{"formula": "MgGePAs", "sg": "I212121", "xc": "DFT (PBEsol)", "mean electron mass [electron masses]": 0.15}
{"formula": "MoW3N4", "sg": "Amm2", "xc": "PET-OMAD-S (machine-learned potential)", "bulk modulus [GPa]": 350}
{"formula": "Sc2HgSe2Te2", "sg": "#5", "case": "(001) plane strained biaxially by +3%", "xc": "DFT (PBEsol)", "remark": "without LO-TO splitting", "top optical phonon [cm⁻¹]": 270}
{"formula": "InAl2P2As", "sg": "Imm2", "xc": "DFT (r2SCAN)", "remark": "without LO-TO splitting", "top optical phonon [cm⁻¹]": 435}
{"formula": "Ti3Pb2O8", "sg": "#12", "xc": "hybrid DFT (HSE06)", "calculated band gap [eV]": 2.9}
{"formula": "SrSb", "sg": "P63/mmc", "xc": "BLYP", "calculated band gap [eV]": 0.0}
{"formula": "CdPbSn2S3Se", "sg": "Pm", "xc": "PET-OMAD-S (machine-learned potential)", "shear modulus (Hill average) [GPa]": 19.73, "Young's modulus (Hill average) [GPa]": 51.84, "Poisson's ratio (Hill average)": 0.314, "longitudinal speed of sound in a polycrystal [km/s]": 3.379, "transverse speed of sound in a polycrystal [km/s]": 1.761, "elastic Debye temperature [K]": 203.7}
{"formula": "Al5Ni4Ti", "sg": "#123", "xc": "PET-OMat-S (machine-learned potential)", "bulk modulus [GPa]": 145}
{"formula": "InTiAg2O4", "sg": "#12", "xc": "DFT (PBEsol)", "remark": "not the ground state", "energy of formation [eV per atom]": -1.5}
{"formula": "Pd2WTi3", "sg": "#65", "case": "under an applied pressure of 3 GPa", "xc": "WC", "density of states within about 0.2 eV of the Fermi level [states/eV per atom]": 0.948}
{"formula": "SnS2", "sg": "#14", "xc": "rVV10", "calculated band gap [eV]": 1.2, "measured": "SnS2 (berndtite, P-3m1): band gap = 2.1 eV"}
{"formula": "PbSnSr2Si", "sg": "#6", "case": "ε_biax = +2.4% in the (010) plane, all other strains zero", "xc": "DFT (r2SCAN)", "density of states within about 0.2 eV of the Fermi level [states/eV per atom]": 0.402, "energy relative to the unstrained cell [meV/atom]": 10.39, "mean in-plane stress, positive in tension [GPa]": 2.031}
{"formula": "AlNi2AgO4", "sg": "#121", "case": "(110) plane strained biaxially by +2.4%", "xc": "DFT (PBEsol)", "calculated band gap [eV]": 0.0}
{"formula": "HgMgNa2F6", "sg": "#146", "case": "uniaxial strain ε = -1% along [1-100]", "xc": "hybrid DFT (HSE06)", "calculated smallest direct gap [eV]": 5.087}
{"formula": "Si2CGe", "sg": "#25", "xc": "DFT (r2SCAN)", "density of states within about 0.2 eV of the Fermi level [states/eV per atom]": 0.066}
{"formula": "SnBaS3", "sg": "#167", "xc": "r2SCAN+D3(BJ)-ATM", "volume [Å³ per atom]": 25}
{"formula": "CrB-type YSi", "sg": "#63", "case": "uniaxial strain ε = -3% along [010]", "xc": "DFT (PBEsol)", "volume [Å³ per atom]": 21}
{"formula": "Zn2Cd4SeS3Te2", "sg": "#5", "xc": "DFT (PBEsol)", "calculated band gap [eV]": 0.5}
{"formula": "WCd3N4", "sg": "#121", "xc": "hybrid DFT (HSE06)", "remark": "doubtful: it includes the strain energy of another functional's geometry", "energy of formation [eV per atom]": 0.0}
{"formula": "Si2N2O", "sg": "Cc", "xc": "HSE06+BSE", "binding energy of the lowest direct exciton [eV]": 0.574, "energy of the lowest bright exciton [eV]": 6.247, "refractive index at 589 nm with excitons": 1.933, "measured": "Si2N2O (sinoite, Cmc21): refractive index = 1.74 (at 589 nm, least principal value)"}
{"formula": "AlCu2La", "sg": "#166", "xc": "PBEsol+D3(BJ)", "calculated band gap [eV]": 0.0}
{"formula": "LaNb2Ru3", "sg": "P4/mmm", "case": "+0.8% biaxial strain in the (100) plane", "xc": "DFT (PBEsol)", "volume [Å³ per atom]": 18}
{"formula": "VHfSc2O", "sg": "#123", "xc": "AM05", "remark": "not the ground state", "net moment [μB per atom]": 0.2}
{"formula": "AlInCuLiTe4", "sg": "#82", "xc": "hybrid DFT (HSE06)", "density [g/cm³]": 4.981, "mean distance to the nearest neighbour [Å]": 2.665, "lattice constant a [Å]": 6.220, "lattice constant c [Å]": 12.46, "mean distance from Cu to its 4 nearest neighbours [Å]": 2.634, "mean distance from Li to its 4 nearest neighbours [Å]": 2.713}